Computed values

## wurtzite ZnO doped with Sc (8.33% of cation sites), charge-compensated by cation vacancies (4.17% of cation sites), no applied stress, one SQS realization with cell contents Zn$_{42}$Sc$_4$O$_{48}$, uniformly poled (one domain)
DFT-HSE06 results
remark: the same calculation in r2SCAN+rVV10 missed its lab check; functionals disagree widely
piezoelectric constant d33: 44.0 pm/V
piezoelectric constant d33,f of a clamped film (along c): 22.29 pm/V

## In dangling bond (back-bonded to two P and one O) near the HfO$_2$/In-terminated InP(001) interface, depth 1.0 Å in InP from interface 2, between its lower cation-terminated (001) face and HfO$_2$
DFT-HSE06 results
remark: one site in one model; the carrier is trapped on other atoms nearby; a charge may be bound only by the small cell; this method missed its lab check
isotropic In-115 hyperfine coupling of the atom with the most spin (charge state 0): 3916.4 MHz

## Ar at the coincidence interface of Cu(111) with N-terminated TiN(111), one solute atom per 0.66 nm², matched at 4:3 surface cells, rotated by 30°, TiN strained by -2.4% and -2.4%
DFT-PBEsol results
remark: the same calculation in r2SCAN missed its lab check; an idealized interface, with no sites tried inside the TiN
Rice-Wang change in the work of separation per solute atom (negative if embrittling) (solute on the Cu fracture surface): -5.22 eV

## amorphous Si$_3$N$_4$ at surface coverages of 4.3 nm⁻² for NH$_2$ and 4.3 nm⁻² for NH, band of the antisymmetric N-H stretch of NH2 bonded to Si (the lower in wavenumber of 2 such; one mode per cell) at the reacting site before the step N-H* + SiMe3(NMe2) → N-SiMe3* + HNMe2, in-plane cell area of 1.2 nm²
rev-vdW-DF2 results
remark: not checked against measurements; one small patch, and a learned potential made the glass
infrared intensity (per cell, field normal to the surface): 0.7 km/mol

## InP in F-43m, ordered alloy with S on 1 of 8 P sites, neutral In8P7S cell of symmetry F-43m, in tension along [111], other stresses relaxed
DFT-r2SCAN results
remark: not checked against measurements; earlier instabilities weren't tested
ideal tensile strength (first peak of the true stress): 9.61 GPa
engineering tensile strain at the peak stress: 14.4 %
change in the ideal tensile strength from the pure host's: -23.7 %

## TaF$_5$* → TaF$_4$* + F* on Si-terminated TaSi$_2$(10-12) with 15.7 Si/nm² preadsorbed, in-plane cell area 1.53 nm²
harmonic transition-state theory on optB88-vdW//rev-vdW-DF2 results
remark: the same calculation in rev-vdW-DF2 missed its lab check on clean surfaces' barriers; the layer has a lower arrangement that the search missed; the surface itself rearranges; the layer is metastable
log10 of the reaction probability per collision from the gas (300 °C): 0.0

## nitrogen-containing Σ = 3 (112)[1-10] symmetrical tilt boundary in face-centred cubic Ir, interstitial site, solute coverage 2.76 atoms/nm²
PBEsol with spin–orbit coupling + Landauer transport results
remark: the same calculation in r2SCAN missed its lab check on pure metals' clean boundaries; the solute changed the boundary's structure; may not be converged
specific resistance added to the clean boundary's: -0.039 fΩ m²
specific resistance: 0.563 fΩ m²
mean electron reflection probability: 51.7 %
Landauer conductance per area: 0.9183 ×10¹⁵ S/m²

## amorphous Ga-Zn mixed oxide with a molar Ga-to-Zn ratio of 5:1, Ga atom (neighbours O at 1.87, 1.88, 1.91, 1.92 and 2.03 Å; nearest metal Ga at 2.81 Å), quenched, defect-free, sample ID 4
LAK ΔSCF on r2SCAN geometries results
remark: not checked against measurements; a learned potential made the glass
core-level Ga 2p binding-energy shift (relative to its element's mean in the defect-free film): -0.26 eV

## gas-phase ligand exchange Mo(CH2CHCH2)Cp(CO)2 + BCl$_3$ → MoCpCl(CO)2 + BCl$_2$CH$_2$CHCH$_2$
transition-state theory with Eckart tunneling on r2SCAN-D4//ωB97X-D3(BJ) results
remark: not checked against measurements
log10 of the rate constant in cm³ molecule⁻¹ s⁻¹ (100 °C, high-pressure limit): -24.4
log10 of the rate constant in cm³ molecule⁻¹ s⁻¹ (200 °C, high-pressure limit): -22.5
log10 of the rate constant in cm³ molecule⁻¹ s⁻¹ (300 °C, high-pressure limit): -21.3
log10 of the rate constant in cm³ molecule⁻¹ s⁻¹ (400 °C, high-pressure limit): -20.4

## amorphous In-Zn mixed oxide with a molar In-to-Zn ratio of 1:1, Zn atom (bonded to 4 O; 3.39 Å from the defect) at an O vacancy (charge 0; the missing O was bonded to 1 In and 2 Zn; nearest metals Zn at 1.7 Å, In at 1.8 Å, Zn at 2.3 Å, Zn at 3.4 Å and Zn at 3.5 Å)
HSE06 on r2SCAN geometries results
remark: such values missed their lab check; a learned potential made the glass; the structure isn't a minimum in HSE06
quadrupole coupling C_Q of ⁶⁷Zn: -31.0 MHz

## interstitial O in amorphous In-Ga-O with an In/Ga atomic ratio of 2/1, at a site where it rests at charge 0 as a peroxide ion, with O bonded to Ga at 2.14 Å, In at 2.24 Å, In at 2.44 Å, and O bonded to Ga at 2.05 Å, In at 2.23 Å, In at 2.40 Å, In at 2.63 Å, Fermi level at the conduction band minimum, against ½O2
DD-PBE0 results
remark: a learned potential made the glass; not checked against measurements, and a related check on crystals missed; one site in one model
formation energy (charge -2): -2.03 eV

## amorphous oxide with a metal composition of In:Ga:Zn = 2:3:1, metal with a share of the trapped electrons at an O vacancy (charge 0)
HSE06 on r2SCAN geometries results
remark: such values missed their lab check, which had only other elements; a learned potential made the glass; some sites may ionize in a larger cell; some sites include a lasting rearrangement of the glass
size of the quadrupole coupling C_Q of ¹¹⁵In (mean over 26 sites where that is In): 264 MHz
size of the quadrupole coupling C_Q of ¹¹⁵In (lowest of 26 sites where that is In): 100 MHz
size of the quadrupole coupling C_Q of ¹¹⁵In (highest of 26 sites where that is In): 444 MHz
scatter (1σ) of the size of the quadrupole coupling C_Q of ¹¹⁵In (over 26 sites where that is In): 87 MHz
size of the quadrupole coupling C_Q of ¹¹⁵In (mean over the 8 sites where it's bonded to 3 O): 318 MHz
size of the quadrupole coupling C_Q of ¹¹⁵In (mean over the 13 sites where it's bonded to 4 O): 247 MHz

## near-interface V_O, a-Al$_2$O$_3$ on bixbyite In$_2$O$_3$(001), 0.1 Å into the bixbyite In2O3 from interface 2, at a site bonded to 1 Al + 2 In
DFT-HSE06 results
remark: one site in one model; one charge is only metastable; this method missed its lab check; includes rebonding
mass-weighted displacement ΔQ between the charge states (+2/0): 14.9 amu^½ Å

## BAs:O (F-43m, [O] = 2.3×10²¹ cm⁻³, 6.25% of the As sublattice), periodic array of neutral dopants, at the undoped r2SCAN lattice, site symmetry mm2
DFT-r2SCAN results
remark: not checked against measurements
mean linear lattice strain if the cell were freed: -0.197 %
linear lattice strain per dopant density: -0.86 Å³
computed change in the band gap from the dopants' lattice strain alone: -0.006 eV

## hydroxylated (0001) surface of hexagonal La$_2$O$_3$ with 10.0 OH groups per nm², W atom (in F5W; bonded to 5 F, and to 2 O of the surface) of the adsorbed product of the step O-H* + WF6 → O-WF5* + HF, adsorbed at a surface density of 0.83 × 10¹⁴ per cm²
PBEsol ΔSCF on r2SCAN+rVV10 geometries results
remark: its lab check passed, but had no case like this; one of several forms of this termination; the surface is metastable, as it has a lower form; its calibration, in a metal, may not carry over; the product may have lower forms; a little less sure, as it converged slowly; less sure for a transition metal in a compound
core-level W 4f7/2 binding energy (from the vacuum level of the adsorbate-free surface, calibrated to one measured line): 39.19 eV

## gas-phase protolysis Pt(CH3)2(cod) + CH3SH → Pt(CH3S)(CH3)(cod) + CH4, cod: 1,5-cyclooctadiene
ωB97M-V//ωB97X-D3(BJ) results
remark: this method missed its lab check on activation energies
activation enthalpy at 298 K (from separated reactants, singlet path): 106.3 kJ/mol

## a shorted capacitor of wurtzite Al0.67Sc0.33N (0001) between Ti-ended TiN(111) electrodes, 8 cation planes thick, ordered alloy with zigzag chains of the rarer cation, rock-salt TiN strained to fit the film, abrupt single-domain model, with Al in place of all the outermost cations at its top interface, at the bottom electrode
r2SCAN+rVV10 results
remark: this method missed its lab check; the electrode is strained by up to 5.6%; includes any change in the interface's bonding
change in the electron barrier on polarization switching (pointing away from the electrode minus toward it): -1.21 eV
effective screening length: -0.046 Å

## RuAl(110) with 4.0 F per nm² on its terrace, etch step *RuF + *F → RuF2(g) (the Ru is an adatom, and takes F from the terrace), surface area of 1.00 nm² per cell
rev-vdW-DF2//r2SCAN+rVV10 results
remark: not checked against measurements; its electronic state is in doubt; r2SCAN+rVV10's magnetism here may be an artefact; the open-shell product is less sure
reaction energy (to the separated products): 4.95 eV
desorption energy of the gaseous product: 3.83 eV
desorption energy of the gaseous product (from its lowest adsorbed form found): 4.67 eV

## bare (111)-oriented copper surface, As atom (bonded to 3 C, and to Cu of the surface) of intact adsorbed AsMe3, adsorbed at a surface density of 1.14 × 10¹⁴ per cm²
r2SCAN on r2SCAN+rVV10 geometries results
Bader charge of As (ground state): 0.90 e
Bader charge of As (with the core hole, counting its charge): 0.58 e
adsorbate's gain of Bader electrons with the core hole (which overstates the charge transfer): 0.62

## Cl substituting for Ti at the coincidence interface of C54 TiSi2(001) with N-terminated wurtzite AlN(000-1), substituting for Ti 1.6 Å from the interface plane, one solute atom per 0.79 nm², matched at 4:9 surface cells, rotated by 0.1°, AlN strained by 2.5% and 1.9%, with a the shortest axis and c the longest
DFT-r2SCAN results
remark: not checked against measurements; an idealized interface, with no sites tried inside the AlN; the solute relaxes over 1 Å off that site
segregation energy from a substitutional site in bulk TiSi2 (negative if bound): -2.59 eV

## wurtzite GaN in P63mc, Mn on Ga's site next to a vacancy of Ga, charge -2, spin 3/2, about Cs symmetry, nucleus: N with 1 Mn at 1.72 Å and 2 Ga at 1.94 Å, 1.72 Å from the atom with the most spin
r2SCAN on HSE06 geometries results
remark: may be spin-contaminated; in a test radical the isotropic part was over 25% off the all-electron value
isotropic ¹⁴N hyperfine coupling a: -7.56 MHz
axial ¹⁴N hyperfine coupling b (A∥ = a + 2b): -2.68 MHz

## 4H-silicon carbide in P6$_3$mc, W$_{\mathrm{Si}}$ defect, polytype 4H, Si k-site, defect charge +1, spin S = 1/2, no carrier-phonon scattering, N$_{def}$ = 1×10²⁰ cm⁻³
r2SCAN + T-matrix and Boltzmann transport results
remark: this method missed its lab check on dopants that give free carriers; the defect's scattering is probably a little low; leaves out scattering by the defect's spin or reorientation; rough, as its electronic state depends on the k-points
mean phonon-defect scattering rate (2 THz): 5.7 ns⁻¹
mean phonon-defect scattering rate (3 THz): 430 ns⁻¹
mean phonon-defect scattering rate (4 THz): 410 ns⁻¹
mean phonon-defect scattering rate (6 THz): 120 ns⁻¹
mean phonon-defect scattering rate (8 THz): 110 ns⁻¹
mean phonon-defect scattering rate (12 THz): 91 ns⁻¹

## rocksalt magnesium oxide, Ag$_{\mathrm{Mg}}$ defect, net magnetization 2 μB (q = +1), 1 μB (q = 0)
DFT-HSE06 results
mass-weighted displacement ΔQ between the charge states (+1/0): 1.31 amu^½ Å
largest displacement of an atom between the charge states (+1/0): 0.16 Å

## Ni(CH$_2$CHCH$_2$)(CH$_2$CHCH)–H bond-breaking step Ni(CH$_2$CHCH$_2$)$_2$* → Ni(CH$_2$CHCH$_2$)(CH$_2$CHCH)* + H* on Ni-terminated δ-Ni$_2$Si(100) (b < a < c) with 5.7 Cl nm⁻² preadsorbed, in-plane cell area 1.05 nm²
harmonic transition-state theory on r2SCAN+rVV10//rev-vdW-DF2 results
remark: the same calculation in rev-vdW-DF2 missed its lab check on clean surfaces' barriers; may be too fast, as any rise to the separated fragments isn't counted
log10 of the forward rate constant in s⁻¹ (200 °C): 3.1
log10 of the forward rate constant in s⁻¹ (300 °C): 4.9
log10 of the forward rate constant in s⁻¹ (400 °C): 6.1
log10 of the reaction probability per collision from the gas (300 °C, if the layer doesn't block it): 0.0

## tetragonal (P42/nmc) ZrO2 with N on 3.12% of the anion sites and H on 3.12% of the anion sites, stress-free, Zr32O60N2H2 cell
DFT-r2SCAN results
remark: the same calculation in r2SCAN+rVV10 missed its lab check
energy relative to the polar Pca21 phase: 24.8 meV per formula unit

## a bilayer of BiTeBr (Te-Bi-Br from the bottom) in AbC AbC stacking, sites lettered from the bottom, anions in capitals
DFT (LDA) results
remark: not checked against measurements
computed band gap: 1.0 eV

## monoclinic ZrO2 in P21/c, C on O's site next to Ta on Zr's site, charge 0, spin 1/2, on the O site with 4 Zr at a mean 2.21 Å, about C1 symmetry, nucleus: Ta with 6 O at 1.95 to 2.28 Å and 1 C at 2.04 Å, part of the defect, 2.04 Å from the atom with the most spin
DFT-HSE06 results
remark: this charge is never the stable one
net spin on the atom (in its Voronoi cell): -0.010 electrons
net s spin on the atom (in its PAW sphere): -0.016 electrons
net d spin on the atom (in its PAW sphere): -0.013 electrons
net f spin on the atom (in its PAW sphere): 0.005 electrons

## gallium antimonide (GaSb) in F-43m, struck Sb lattice atom, PKA coordinated by 4 Ga, 144-atom supercell, 0 K, recoil direction [0.32 -0.48 1], 26° from the direction to a bonded neighbor, impact parameter 1.2 Å with the Ga atom 2.4 Å ahead, single trajectory, PKA energy 11.9 eV
RPBE on r2SCAN geometries results
remark: not checked against measurements
potential energy over the perfect crystal's (at the trajectory's highest frame): 8.28 eV

## (110) surface of CuCl, ligand transfer Cl* + H(Me2amd) → Me2amd* + HCl (Me2amd = N,N'-dimethylacetamidinate), which hands Me2amd to a top Cu atom (originally bonded to 3 Cl), surface area of 1.60 nm² per cell
RPBE//r2SCAN+rVV10 results
remark: r2SCAN+rVV10 missed its lab check on barriers; a higher saddle may lie on the way; the whole slab distorted, so it may not be the real surface
reverse barrier (from the adsorbed products): 0.43 eV

## tantalum carbide (TaC) in Fm-3m, Br$_{\mathrm{i}}$ defect, ground-state configuration, Br substitutes on the C sublattice and kicks the C atom out, 6 C + 6 Ta nearest neighbours, C atoms displaced from ideal positions
DFT-r2SCAN results
Bader charge of Br: -0.70 e
Bader volume of Br: 16.2 Å³

## amorphous Ga-Zn mixed oxide with a molar Ga-to-Zn ratio of 1:2, O atom (bonded to 4 Zn at 1.89 to 2.10 Å), quenched, defect-free, sample ID 6
r2SCAN with semicore states results
remark: such values missed their lab check; a learned potential made the glass
quadrupole coupling C_Q of ¹⁷O: 2.86 MHz

## atomic H adsorbed on Ru(10-15) precovered with 2.2 tmm per nm², 1.35 nm² cell, tmm: trimethylenemethane
r2SCAN+rVV10//rev-vdW-DF2 results
remark: the same calculation in rev-vdW-DF2 missed its lab check on clean surfaces; the layer rearranges into a lower form than its reference; the layer has a lower arrangement that the search missed; the search may have missed a lower arrangement of the layer
formation energy (against H2(g)): -0.78 eV
change in adsorption energy from the clean surface (positive if weaker): -0.03 eV